- orthorhombic Sr2Ti3O8 (#65): r²SCAN volume 11.7 Å³/atom
- CuAl2-type Cr2B: HSE06, intrinsic part, bands filled at 300 K spin Hall conductivity in HSE06 -473 ħ/e S/cm, spin Hall conductivity in HSE06 with the spin along its own flow 281 ħ/e S/cm
- hexagonal Y3InN2 (#194): r²SCAN bulk modulus 107 GPa
- tetragonal Al2SnTe (#122): AMSET without the carriers' screening of phonons (r²SCAN's bands fitted to HSE06's, with spin-orbit coupling) mobility of holes at 900 K by AMSET 43 cm²/(V s), peak power factor with holes at 900 K by AMSET 44.3 μW/(cm K²), Seebeck coefficient with 10¹⁹ holes per cm³ at 900 K by AMSET 466 μV/K, peak figure of merit with holes at 900 K for an assumed lattice 1.76, mobility of holes at 900 K by AMSET along the second-best axis 42 cm²/(V s), rate at which polar phonons scatter holes in the pure crystal at 900 K 54.1 per ps
- tetragonal MgInGaTe4 (#82): Boltzmann equation in r²SCAN share of the lattice thermal conductivity that is tunnelling between modes at 300 K by the Boltzmann equation in r2SCAN 1.00 %, ratio of the lattice thermal conductivity in r2SCAN at 300 K in the best direction to that in the worst 1.11, lattice thermal conductivity in r2SCAN at 300 K in the worst direction 3.53 W/(m K), mean width of the phonons, as a share of their frequency, in r2SCAN at 300 K 1.0 %, mean lattice thermal conductivity at 300 K by the Boltzmann equation in r2SCAN 3.65 W/(m K)
- orthorhombic Mg6GaGe2 (#71): r²SCAN, with independent particles film's extinction coefficient k at 365 nm 4.25, film's refractive index n at 365 nm 2.85
- NaCl-type PaN: r²SCAN width of the hyperbolic range of photon energy 0.00 eV, chroma C* 27, lightness L* 75, redness a* 4, yellowness b* 27, least plasma energy over polarisations 4.61 eV
- orthorhombic ordered Ga0.2Al0.8Sb (#44): r²SCAN+rVV10 density 4.50 g/cm³, energy above competing phases 0 meV/atom, cohesive energy 3.42 eV/atom
- monoclinic La2OS2 (#14), temperature: 300, mass of: S, mass: 139.0: Boltzmann equation in the hybrid HSE06, with S's mass set to 139 mean lattice thermal conductivity at 300 K by the Boltzmann equation in HSE06, with one element's mass changed 2.29 W/(m K), lattice thermal conductivity in its best direction at 300 K by the Boltzmann equation in HSE06, with one element's mass changed 2.54 W/(m K), lattice thermal conductivity in its worst direction at 300 K by the Boltzmann equation in HSE06, with one element's mass changed 1.90 W/(m K), ratio of the best direction's lattice thermal conductivity to the worst's at 300 K by the Boltzmann equation in HSE06, with one element's mass changed 1.34, mean lattice thermal conductivity with one isotope of each element at 300 K by the Boltzmann equation in HSE06, with one element's mass changed 2.30 W/(m K), mean width of the phonons, as a share of their frequency, at 300 K by the Boltzmann equation in HSE06, with one element's mass changed 1.63 %
- tetragonal RaSrTi2O6(201) (#123): r²SCAN surface energy 0.87 J/m2
- hexagonal ScIr3B2 (#189): r²SCAN ratio of the second-greatest to the greatest of the three principal plasma energies 1, share of sunlight that a flat surface absorbs 51 %, transmittance of daylight through a film 10 nm thick 27 %, plasmonic quality −ε1/ε2 at 633 nm 0.00, reflectance at 633 nm 48 %, contrast of the reflectance between polarisations at 633 nm 2 points
- orthorhombic AgCd2BS4 (#31), temperature: 300: r²SCAN lattice thermal conductivity along c at 300 K by the Boltzmann equation in r2SCAN 1.51 W/(m K)